Simulation summary

r²SCAN (on a learned potential's structures, which DFT didn't relax again where its forces were small, with any size correction from that potential's own relaxations) predicts that Hg₄SF₆ in P4₂/nmc, No. 137 (ion: F, by: vacancy, directions: 3) has a 3D percolation barrier for vacancy-mediated F migration of 0.26 eV.

r²SCAN (on a learned potential's structures, which DFT didn't relax again where its forces were small, with any size correction from that potential's own relaxations) predicts that yttrium oxyfluoride (YOF) in P4̄3m, No. 215 (ion: F, by: vacancy, directions: 3) has a 3D percolation barrier for vacancy-mediated F migration of 0.37 eV.